Calculated properties

1. hydroxylated (0001) surface of wurtzite ZnO with 5.6 bridging OH groups per nm², C atom (in C6H18N3Zr; bonded to 3 H and N; one of 6 alike) of the adsorbed product of the step O-H* + Zr(NMe2)4 → O-Zr(NMe2)3* + HNMe2, coverage 0.92 per nm²: HSE06 ΔSCF on r2SCAN+rVV10 geometries (remark: not checked against measurements; the slab has an unscreened polarization field; the product may have lower forms) C 1s core-level shift (CLS) vs. gas-phase Zr(NMe2)4 C bonded to 3 H and N, mean of 8 alike atoms -2.25 eV
2. SiO$_{2}$ (nitrided) on SiC (4H polytype, (11$\bar{2}$0) plane), C atom (bonded to 4 Si at 1.86 to 1.89 Å; 2.2 Å from the defect's centre; 6.8 Å into the 4H-SiC from the interface) at interstitial H (charge -1; 6.8 Å into the 4H-SiC from the interface) in a stack: r2SCAN ΔSCF on HSE06 geometries (remark: atoms' shifts narrowly missed their lab check; one small model of the interface) C 1s chemical shift relative to the same atom in the absence of the defect -0.65 eV
3. hydroxylated β-Ga$_{2}$O$_{3}$(010) surface with 5.8 terminal and 5.8 bridging OH groups per nm², C atom (in C4H10GaO3; bonded to 2 H, O and C) of the adsorbed product of the step O-GaEt2* + O3 → O-GaEt(CH2CH2-OOOH)* (earlier: GaEt3 binds at O-H and loses Et as C2H6), coverage 0.73 per nm²: PBEsol ΔSCF on r2SCAN+rVV10 geometries (remark: not checked against measurements; the product may have lower forms) C 1s BE shift from TEGa vapor (reference atom: C bonded to 3 H and C) 1.04 eV
4. HfO$_{2}$($\bar{1}$11) (monoclinic, clean surface), C atom (bonded to 2 H, C and S) of intact adsorbed BuSH, coverage 0.76 per nm²: PBEsol ΔSCF on r2SCAN+rVV10 geometries (remark: not checked against measurements) core-level C 1s binding-energy shift (relative to C bonded to 2 H, C and S in gaseous BuSH) -0.59 eV
5. hydroxylated hexagonal La2O3(0001), with 10.0 OH per nm², C atom (in C9H24N3Zr; bonded to 2 H, N and C; one of 3 alike) of the adsorbed product of the step O-H* + Zr(NEtMe)4 → O-Zr(NEtMe)3* + HNEtMe, coverage 0.83 per nm²: r2SCAN ΔSCF on r2SCAN+rVV10 geometries (remark: not checked against measurements; one of several forms of this termination; the surface is metastable, as it has a lower form; the product may have lower forms; a little less sure, as it converged slowly) C 1s core-electron binding-energy shift referenced to the C with 2 H, N and C neighbours in gas-phase TEMAZr -1.35 eV, final-state (screening) part of the C 1s shift (relative to C bonded to 2 H, N and C in gaseous Zr(NEtMe)4) -0.94 eV
6. TMS-functionalized α-cristobalite SiO$_{2}$(101) with 2.4 O-TMS and 2.4 OH per nm², C atom (in a molecule with no bond to the surface; bonded to 3 H and C) of intact adsorbed butanal, coverage 0.61 per nm²: r2SCAN ΔSCF on r2SCAN+rVV10 geometries (remark: not checked against measurements; one of several forms of this termination; at best metastable, as a reacted form is lower) core-level C 1s binding-energy shift (relative to C bonded to 3 H and C in gaseous butanal) -0.66 eV, initial-state part of the C 1s shift (relative to C bonded to 3 H and C in gaseous butanal) 0.13 eV, final-state (screening) part of the C 1s shift (relative to C bonded to 3 H and C in gaseous butanal) -0.79 eV
7. hydroxylated anatase TiO2(001), with 4.7 terminal OH per nm², C atom (bonded to 2 H and 2 C) of intact adsorbed Si(nPr)Cl3, coverage 0.78 per nm²: PBEsol ΔSCF on r2SCAN+rVV10 geometries (remark: not checked against measurements; the real surface's full reconstruction is left out) core-level C 1s binding-energy shift (relative to C bonded to 2 H and 2 C in gaseous Si(nPr)Cl3) -1.16 eV
8. NH$_{2}$- and NH-covered beta-phase Si$_{3}$N$_{4}$(0001) (6.0 and 6.0 per nm², respectively), C atom (in a molecule with no bond to the surface; bonded to H, 2 C and Zr; one of 5 alike) of intact adsorbed ZrCp(NMe2)3, coverage 0.67 per nm²: HSE06 ΔSCF on r2SCAN+rVV10 geometries (remark: not checked against measurements) ΔE$_{B}$(C 1s) relative to C(H, 2 C, Zr) in gaseous ZrCp(NMe2)3 -0.55 eV
9. am-Ta$_{2}$O$_{5}$ with a surface OH concentration of 4.7 per nm², C atom (in C8H19N2Ta; bonded to 2 H, N and C; C-N 1.46 Å, C-C 1.52 Å) of the adsorbed product of the step O-H* + O-Ta(NtBu)(NEt2)2* → (O)2Ta(NtBu)(NEt2)* + HNEt2 (earlier: Ta(NtBu)(NEt2)3 binds at O-H and loses NEt2 as HNEt2), coverage 0.79 per nm²: r2SCAN ΔSCF on r2SCAN+rVV10 geometries (remark: not checked against measurements; one small patch, and a learned potential made the glass; the surface is metastable, as it has a lower form; the product may have lower forms) core-level C 1s binding-energy shift (relative to C bonded to 2 H, N and C in gaseous Ta(NtBu)(NEt2)3, a mean over 6 such atoms) -0.81 eV, initial-state part of the C 1s shift (relative to C bonded to 2 H, N and C in gaseous Ta(NtBu)(NEt2)3, a mean over 6 such atoms) -0.10 eV, final-state (screening) part of the C 1s shift (relative to C bonded to 2 H, N and C in gaseous Ta(NtBu)(NEt2)3, a mean over 6 such atoms) -0.71 eV
10. (0001)-oriented α-Al$_{2}$O$_{3}$ with its surface hydroxylated to 15.3 bridging OH per nm², C atom (in a molecule with no bond to the surface; bonded to 3 H and C) of intact adsorbed BuNH2, coverage 0.73 per nm²: PBEsol ΔSCF on r2SCAN+rVV10 geometries (remark: not checked against measurements) core-level C 1s binding-energy shift (relative to C bonded to 3 H and C in gaseous BuNH2) -0.88 eV
11. clean Rh(111), C atom (in C4CrO4; bonded to O and Cr, and to Rh of the surface; C-O 1.21 Å, C-Cr 1.90 Å, C-surface Rh 2.10 Å) of reacted Cr(CO)6 (split into C4CrO4 (on Rh) and 2 × CO (on Rh)), coverage 1.01 per nm²: r2SCAN ΔSCF on r2SCAN+rVV10 geometries (remark: not checked against measurements; other products may be lower) C 1s BE shift (adsorbate-free surface WF added, ref. C bound to O and Cr in Cr(CO)$_{6}$ gas) -3.23 eV, initial-state part of the C 1s shift (relative to C bonded to O and Cr in gaseous Cr(CO)6, after adding the adsorbate-free surface's work function) -0.03 eV, final-state (screening) part of the C 1s shift (relative to C bonded to O and Cr in gaseous Cr(CO)6, after adding the adsorbate-free surface's work function) -3.20 eV
12. bare Si(111), with adatoms and rest atoms (2×2), C atom (bonded to 2 C and N) of intact adsorbed aniline, coverage 0.65 per nm²: PBEsol ΔSCF on r2SCAN+rVV10 geometries (remark: not checked against measurements; the real surface's full reconstruction is left out) C 1s core-level shift relative to C bonded to N and 2 C in gas-phase aniline -1.25 eV
13. clean Mo(110), C atom (in CH3Zn; bonded to 3 H and Zn) of reacted ZnMe2 (split into CH3Zn (on Mo) and CH3 (on Mo)), coverage 0.89 per nm²: PBEsol ΔSCF on r2SCAN+rVV10 geometries (remark: not checked against measurements; other products may be lower; a charge-transfer final state, so the main line may lie higher) ΔBE(C 1s) + Φ(adsorbate-free surface), relative to C coordinated to 3 H and one Zn in gaseous ZnMe2 -1.93 eV
14. bare θ-TaN(0001), ending in Ta, C atom (in CH3O; bonded to 3 H and O) of reacted MeOH (split into CH3O (on Ta) and H (on Ta)), coverage 1.12 per nm²: r2SCAN ΔSCF on r2SCAN+rVV10 geometries (remark: not checked against measurements; the surface is metastable, as it has a lower form; other products may be lower) core-level C 1s binding-energy shift (relative to C bonded to 3 H and O in gaseous MeOH, after adding the adsorbate-free surface's work function) -0.90 eV, initial-state part of the C 1s shift (relative to C bonded to 3 H and O in gaseous MeOH, after adding the adsorbate-free surface's work function) 1.87 eV, final-state (screening) part of the C 1s shift (relative to C bonded to 3 H and O in gaseous MeOH, after adding the adsorbate-free surface's work function) -2.77 eV
15. clean Al(111), C atom (in C2H4; bonded to 2 H and C, and to Al of the surface; one of 2 alike) of the adsorbed product of the step Et* → CH2=CH2* + H* (earlier: Et is adsorbed alone), coverage 0.91 per nm²: r2SCAN ΔSCF on r2SCAN+rVV10 geometries (remark: not checked against measurements; the product may have lower forms) C 1s CLS (reference: C bonded to 3 H and C in C$_{2}$H$_{6}$ gas, adsorbate-free surface WF added) -3.60 eV, carbon 1s binding energy shift excluding final-state relaxation (measured from C with 3 H and one C as bonded neighbours in C$_{2}$H$_{6}$ vapour, aligned to the vacuum level by adding the adsorbate-free work function) -0.01 eV, final-state part of ΔBE(C 1s) vs. C bonded to 3 H and C in C$_{2}$H$_{6}$(g) (work function Φ of the adsorbate-free surface added) -3.59 eV
16. ZrO$_{2}$($\bar{1}$11) (monoclinic, clean surface), C atom (bonded to 2 H and 2 C) of intact adsorbed EtCOOH, coverage 0.75 per nm²: r2SCAN ΔSCF on r2SCAN+rVV10 geometries (remark: not checked against measurements; at best metastable, as a reacted form is lower; a bond of the surface opens) core-level C 1s binding-energy shift (relative to C bonded to 2 H and 2 C in gaseous EtCOOH) -1.51 eV, initial-state part of the C 1s shift (relative to C bonded to 2 H and 2 C in gaseous EtCOOH) -0.26 eV, final-state (screening) part of the C 1s shift (relative to C bonded to 2 H and 2 C in gaseous EtCOOH) -1.25 eV
17. clean diamond(100)-(2×1) surface with symmetric dimers, C atom (in CH3; bonded to 3 H, and to C of the surface) of reacted SiMe3Cl (split into C2H6ClSi (on C) and CH3 (on C)), coverage 0.99 per nm²: PBEsol ΔSCF on r2SCAN+rVV10 geometries (remark: not checked against measurements; other products may be lower) ΔE$_{B}$(C 1s) relative to C bound to one Si and 3 H in gaseous (CH3)3SiCl -0.38 eV
18. bare (111) slab of bixbyite-phase In$_{2}$O$_{3}$, C atom (bonded to 3 H and C; 1.5 Å above the adsorbate-free surface's top heavy atom) of intact adsorbed Hf(NEtMe)4, coverage 0.56 per nm²: HSE06 ΔSCF on r2SCAN+rVV10 geometries (remark: not checked against measurements) carbon 1s core-electron binding energy shift (ΔCEBE) from the C site with 3 H and one C as bonded neighbours in an isolated TEMAH molecule 0.36 eV
19. clean Ir(111), C atom (in C8H20N2Si; bonded to 3 H and C; one of 4 alike) of reacted SiH2(NEt2)2 (split into C8H20N2Si (on Ir) and 2 × H (on Ir)), coverage 0.63 per nm²: r2SCAN ΔSCF on r2SCAN+rVV10 geometries (remark: not checked against measurements; other products may be lower; a charge-transfer final state, so the main line may lie higher) core-level C 1s binding-energy shift (relative to C bonded to 3 H and C in gaseous SiH2(NEt2)2, after adding the adsorbate-free surface's work function) 0.16 eV, final-state (screening) part of the C 1s shift (relative to C bonded to 3 H and C in gaseous SiH2(NEt2)2, after adding the adsorbate-free surface's work function) -1.41 eV
20. clean Pt(111), C atom (in C5MoO5; bonded to O and Mo) of reacted Mo(CO)6 (split into C5MoO5 (on Pt) and CO (on Pt)), coverage 0.94 per nm²: RPBE ΔSCF on r2SCAN+rVV10 geometries (remark: not checked against measurements; other products may be lower; a charge-transfer final state, so the main line may lie higher) C 1s core-level shift (work function of the adsorbate-free surface added) with respect to C bound to O and Mo in gaseous molybdenum hexacarbonyl -1.89 eV
21. zinc-blende GaAs (No. 216), arsenic-on-gallium antisite defect next to carbon replacing arsenic, charge +1, atom: C with 1 As at 2.01 Å and 3 Ga at 2.12 Å, part of the defect: HSE06 ΔSCF on r2SCAN geometries (remark: such values missed their lab check; one k-point can split like atoms by about 0.3 eV) C 1s binding energy minus that of carbon substituting for arsenic in charge state -1 1.35 eV
22. clean AlN(10$\bar{1}$0), C atom (bonded to 2 H and 2 C; one of 2 alike) of intact adsorbed Ru(EtCp)2, coverage 0.59 per nm²: r2SCAN ΔSCF on r2SCAN+rVV10 geometries (remark: not checked against measurements; partly dissociated, with a bond stretched by over 18%) core-level C 1s binding-energy shift (relative to C bonded to 2 H and 2 C in gaseous Ru(EtCp)2) -0.15 eV, initial-state part of the C 1s shift (relative to C bonded to 2 H and 2 C in gaseous Ru(EtCp)2) 0.68 eV, final-state (screening) part of the C 1s shift (relative to C bonded to 2 H and 2 C in gaseous Ru(EtCp)2) -0.83 eV
23. H-covered Ru(0001) (θ = 1 ML, fcc sites), C atom (in C16H41HfN4, which has no bond to the surface; bonded to 2 H, N and C; C-N 1.50 Å, C-C 1.52 Å; one of 3 alike) of reacted Hf(NEt2)4 (turned into C16H41HfN4 (with H from the slab, with no bond to the surface)), coverage 0.63 per nm²: RPBE ΔSCF on r2SCAN+rVV10 geometries (remark: not checked against measurements; other products may be lower; the hole is probably overscreened in this small cell) core-level C 1s binding-energy shift (relative to C bonded to 2 H, N and C in gaseous Hf(NEt2)4, a mean over 8 such atoms, after adding the adsorbate-free surface's work function) 1.22 eV
24. hydroxylated rutile SnO$_{2}$(110) slab, 4.7 terminal OH and 4.7 μ-OH per nm², C atom (in C4H10Ga; bonded to 3 H and C; one of 2 alike) of the adsorbed product of the step O-H* + GaEt3 → O-GaEt2* + C2H6, coverage 0.78 per nm²: HSE06 ΔSCF on r2SCAN+rVV10 geometries (remark: not checked against measurements; the product may have lower forms) C 1s BE shift from TEGa vapor (reference atom: C bonded to 3 H and C) -0.82 eV